Relaxed structures from a DFT study of SiHCl3 adsorbed on Si-terminated CoSi2(111) precovered with 3.4 acac per nm²

They can include metastable forms and reference structures, such as a clean host or a free molecule. Learned potentials proposed many of the starting structures, and made any amorphous part.

A slab (C25Co48H35O10Si96), relaxed in rev-vdW-DF2 with the first 72 atoms held:
214
Lattice="13.1029 0 0 -6.5515 11.3475 0 0 0 32.5" pbc="T T F"
Si 4.368 0 6
Si 10.919 0 6
Si 1.092 1.891 6
Si 7.643 1.891 6
Si -2.184 3.783 6
Si 4.368 3.783 6
Si 1.092 5.674 6
Si 7.643 5.674 6
Si -2.184 7.565 6
Si 4.368 7.565 6
Si -5.46 9.456 6
Si 1.092 9.456 6
Co 2.184 0 6.772
Co 8.735 0 6.772
Co -1.092 1.891 6.772
Co 5.46 1.891 6.772
Co 2.184 3.783 6.772
Co 8.735 3.783 6.772
Co -1.092 5.674 6.772
Co 5.459 5.674 6.772
Co -4.368 7.565 6.772
Co 2.184 7.565 6.772
Co -1.092 9.456 6.772
Co 5.459 9.456 6.772
Si 0 0 7.544
Si 6.551 0 7.544
Si 3.276 1.891 7.544
Si 9.827 1.891 7.544
Si 0 3.783 7.544
Si 6.551 3.783 7.544
Si -3.276 5.674 7.544
Si 3.276 5.674 7.544
Si 0 7.565 7.544
Si 6.551 7.565 7.544
Si -3.276 9.456 7.544
Si 3.276 9.456 7.544
Si 2.184 0 9.088
Si 8.735 0 9.088
Si -1.092 1.891 9.088
Si 5.46 1.891 9.088
Si 2.184 3.783 9.088
Si 8.735 3.783 9.088
Si -1.092 5.674 9.088
Si 5.459 5.674 9.088
Si -4.368 7.565 9.088
Si 2.184 7.565 9.088
Si -1.092 9.456 9.088
Si 5.459 9.456 9.088
Co 0 0 9.861
Co 6.551 0 9.861
Co 3.276 1.891 9.861
Co 9.827 1.891 9.861
Co 0 3.783 9.861
Co 6.551 3.783 9.861
Co -3.276 5.674 9.861
Co 3.276 5.674 9.861
Co 0 7.565 9.861
Co 6.551 7.565 9.861
Co -3.276 9.456 9.861
Co 3.276 9.456 9.861
Si 4.368 0 10.633
Si 10.919 0 10.633
Si 1.092 1.891 10.633
Si 7.643 1.891 10.633
Si -2.184 3.783 10.633
Si 4.368 3.783 10.633
Si 1.092 5.674 10.633
Si 7.643 5.674 10.633
Si -2.184 7.565 10.633
Si 4.368 7.565 10.633
Si -5.46 9.456 10.633
Si 1.092 9.456 10.633
Si 6.59 0 12.169
Si 3.196 1.877 12.164
Si 9.743 1.874 12.181
Si 0.034 3.762 12.173
Si 6.611 3.768 12.181
Si 3.201 5.672 12.158
Si 9.744 5.66 12.175
Si 0.026 7.577 12.169
Si 6.609 7.57 12.173
Si -3.365 9.443 12.174
Si 3.192 9.472 12.177
Si -6.515 11.334 12.186
Co 4.339 7.569 12.844
Co 10.887 0 12.899
Co 4.333 3.773 12.867
Co 10.887 3.762 12.854
Co -2.234 7.552 12.881
Co -2.227 11.336 12.874
Co 1.063 5.684 13.104
Co 1.071 1.868 13.162
Co 7.642 1.865 13.207
Co 7.638 5.676 13.161
Co 7.64 9.439 13.216
Co 1.07 9.473 13.153
Si 5.401 5.673 13.435
Si 5.396 1.88 13.465
Si 11.948 1.885 13.542
Si -1.161 5.66 13.466
Si -1.166 9.447 13.474
Si 5.397 9.461 13.488
Si 2.233 3.779 13.695
Si 2.25 7.569 13.724
Si 8.816 3.769 13.789
Si -4.289 11.337 13.784
Si -4.28 7.56 13.865
Si 2.278 11.334 13.867
Si -1.87 3.788 15.137
Si 4.727 7.541 15.126
Si 11.175 0.028 15.229
Si 4.749 3.782 15.171
Si -1.943 7.567 15.195
Si -1.838 11.331 15.176
Si 1.563 5.676 15.406
Si 8.152 1.84 15.533
Si 1.542 1.883 15.465
Si 8.121 5.702 15.469
Si -4.988 9.427 15.523
Si 1.552 9.448 15.453
Co 5.933 1.871 15.608
Co -0.686 5.705 15.636
Co 5.909 5.678 15.582
Co -0.661 9.41 15.631
Co 5.881 9.456 15.658
Co -0.698 1.93 15.755
Co 2.627 3.777 15.944
Co 2.655 7.545 16.007
Co 2.62 0.005 16.087
Co 9.172 3.78 16.095
Co -3.953 7.581 16.357
Co 2.585 11.295 16.367
Si 3.825 9.378 16.55
Si 3.902 1.924 16.62
Si 0.349 3.84 16.567
Si 6.883 3.758 16.56
Si -2.736 5.626 16.608
Si 0.37 7.534 16.607
Si -6.282 11.334 16.569
Si 0.273 11.297 16.645
Si 3.863 5.656 16.687
Si 6.825 7.532 16.655
Si -2.637 9.465 16.719
Si 10.373 1.909 16.823
H 2.494 0.153 17.997
O 6.194 3.958 18.145
O 0.482 4.551 18.198
O 6.416 7.442 18.31
O 0.5 7.561 18.337
O -0.278 11.265 18.253
C 9.363 0.343 18.435
O 3.946 2.139 18.39
O 3.833 5.523 18.417
C -3.711 8.169 18.397
O -2.708 9.272 18.376
O -6.523 11.337 18.352
O 10.271 1.523 18.459
H 4.543 10.375 18.718
H -2.143 6.711 18.79
C 2.152 0.747 18.874
H 8.588 4.336 19.071
C 2.983 1.794 19.22
H -2.162 3.887 19.187
C -3.073 7.074 19.243
C -4.848 8.673 19.218
H 2.958 9.656 19.18
C 3.562 10.578 19.171
C 0.835 0.468 19.255
C 6.923 0.459 19.315
H -0.897 2.686 19.339
C 6.493 4.384 19.335
C -0.229 4.735 19.275
C 6.984 8.245 19.262
C 8.245 0.7 19.357
H 9.338 6.232 19.364
C 4.315 5.6 19.628
C 0.219 7.214 19.559
C -1.195 3.681 19.685
C 7.847 4.08 19.855
H 7.959 2.991 19.985
C -0.132 5.931 20
H -4.519 9.32 20.043
C 5.532 5.084 20.075
H 5.078 8.843 20.075
H 2.097 3.495 20.15
H 3.227 7.335 20.198
H -0.663 9.026 20.188
H 3.742 10.878 20.227
H 8.62 1.096 20.312
H 5.49 1.728 20.278
H -2.83 7.473 20.251
C 2.815 2.694 20.402
C 6.072 8.526 20.414
H 1.088 8.982 20.401
C 6.005 0.772 20.46
C 0.173 8.376 20.501
H -1.321 11.342 20.547
H 12.306 0.376 20.629
C 0.261 0.661 20.624
H 3.773 3.178 20.626
H 2.423 5.819 20.599
C 3.406 6.315 20.578
H -1.381 3.682 20.769
H 8.07 4.606 20.791
H 0.343 1.709 20.941
H -0.555 5.902 21.007
H 5.938 7.61 21.01
H 5.79 5.302 21.112
H 6.496 9.293 21.073
H 2.457 2.158 21.288
H 0.819 0.057 21.356
H 6.56 0.845 21.405
H 0.039 8.069 21.545
H 3.814 6.368 21.595
